Calculated properties

With DFT (r2SCAN), we obtain for Ga3PdZr2 (Cm, no. 8) a net moment of 0.00 μB per atom.

Calculations on HgHf3C (Cmcm, no. 63) with DFT (r2SCAN) yield a net moment of 0.00 μB per atom.

With DFT (r2SCAN), we obtain for Ga9Ru5Sm2 (I4/mmm, no. 139) (remark: 4f moments left out) a net moment of 0.00 μB per atom.

Calculations on TaLi3O4 (P2/c, no. 13) with hybrid DFT (HSE06) yield a net moment of 0.00 μB per atom.

Calculations on Hg4SeS3 (P-43m) with r²SCAN+rVV10 yield a net moment of 0.00 μB per atom.

Calculations on ScSbO4 (Cmmm, no. 65) with DFT (r2SCAN) yield a net moment of 0.00 μB per atom.

Calculations on Mg4VO5 (C2/m) with hybrid DFT (HSE06) yield a net moment of 0.00 μB per atom.

Calculations on Ag2GeO3 (P2_12_12_1, no. 19) with DFT (r2SCAN) yield a net moment of 0.00 μB per atom.

With DFT (r2SCAN), we obtain for W12Al7PtO48 (P1, no. 1) (remark: the magnetic order is undecided) a net moment of 0.01 μB per atom.

Calculations on CuB2C8N8 (C2/m, no. 12) with r²SCAN+rVV10 (remark: the magnetic order is undecided) yield a net moment of 0.05 μB per atom.

With r²SCAN+rVV10, we obtain for Na2VF5 (P21/c) (remark: the magnetic order is undecided) a net moment of 0.00 μB per atom.

With hybrid DFT (HSE06), we obtain for SrLi2GeS4 (I-42m, no. 121) a net moment of 0.00 μB per atom.

Calculations on BaLaTe4 (Pmma) with DFT (r2SCAN) yield a net moment of 0.00 μB per atom.

With r²SCAN+rVV10, we obtain for KTaP2O8 (C2/m, no. 12) a net moment of 0.00 μB per atom.

With DFT (r2SCAN), we obtain for ZnCu3KAs2 (P2/m, no. 10) a net moment of 0.00 μB per atom.

Calculations on Ca2BiMnO6 (P21/c) with DFT (r2SCAN) yield a net moment of 0.00 μB per atom.